Computed values

Cs2MgPbSe2S2 [C2, #5] by r²SCAN -> E_form -1.08 eV per atom